Simulation summary

When LaBi3Te6 [C2/m] (temperature: 900, bands: hse06, carriers: electrons, doping: 19) is calculated with phonons at Γ and the response to a field (r2SCAN), the static dielectric constant ε_s (AMSET input) is 40.8 and the effective polar phonon frequency in energy units is 16 meV.
When Ca4Nb2O9 [P3c1] is calculated with hybrid DFT (HSE06), the computed E_gap is 5.01 eV.
When 1T-TiTe2 is calculated with the Boltzmann equation for a metal (on r2SCAN's electron-phonon coupling, with PBEsol's spin-orbit correction), the Drude momentum relaxation time of electrons at 300 K in r2SCAN, with any spin-orbit coupling correction included is 10.0 fs, the electrical resistivity anisotropy ratio (max/min) is 9.86 and the ρ_ph(300 K) along the most conductive axis is 67.79 μΩ cm.
When BaIn2O3 [P6322] is calculated with DFT (r2SCAN), the density is 5.64 g cm⁻³, the energy relative to competing phases is 85 meV per atom and the atomisation energy per atom is 4.46 eV atom⁻¹.